Mo impurity at the Σ5 (210)[001] symmetric tilt grain boundary in face-centered cubic Ir, solute coverage of one atom per 0.83 nm² / DFT-PBEsol (remark: the same calculation in r2SCAN missed its lab check) / minimum segregation energy over all sites, relative to a substitutional site in bulk Ir (negative if bound) -0.09 eV